DFT results

near-interfacial C_i defect in a SiO2/Si3N4 stack, 1.3 Å into the amorphous SiO2 from interface 2, bonded to 1 N + 1 O + 1 Si at charge +2, bonded to 1 O + 2 Si at charge -2
functional: HISS
remark: one site in one model; the defect moves or rebonds away from this site; the same calculation in HSE06 missed its lab check
Fermi level above the amorphous Si3N4 VBM at which charge states 0 and -1 have equal formation energy: 3.09 eV